Simulation summary

| compound | symmetry | theory | result |
|---|---|---|---|
| Li$_{2}$ZrSnSe$_{4}$ | P2/m, monoclinic | r²SCAN | imaginary part of the dielectric constant due to interband transitions at 0.5 eV 0.68; imaginary part of the dielectric constant due to interband transitions at 0.75 eV 0.38; imaginary part of the dielectric constant due to interband transitions at 1 eV 1.1; imaginary part of the dielectric constant due to interband transitions at 1.25 eV 3.7; imaginary part of the dielectric constant due to interband transitions at 1.5 eV 9.5; imaginary part of the dielectric constant due to interband transitions at 2 eV 7.3 |
| C$_{26}$H$_{22}$Br$_{2}$N$_{2}$O$_{2}$ | P$\bar{1}$, triclinic | r2SCAN+rVV10 | effective mass m$_{n}$* for electrons 12° away from the a axis 2.7 m0; electron effective mass m$_{e}$* at 19° from the (001) normal 9.4 m0; electron m* at 16° relative to [01$\bar{1}$] 34 m0 |